| compound | system | functional | remark | ¹¹⁵In quadrupolar coupling constant C_Q [MHz] |
|---|---|---|---|---|
| a-InZnO (In:Zn = 5:1) | In atom (bonded to 5 O; to 6 O without the defect; 3.04 Å from the defect) at interstitial H (charge +1; as a hydroxyl; nearest metals Zn at 2.4 Å, In at 2.6 Å, In at 2.7 Å, In at 2.8 Å and Zn at 2.8 Å) | LAK on r2SCAN geometries | such values missed their lab check, which had only other elements; a learned potential made the glass | 247 |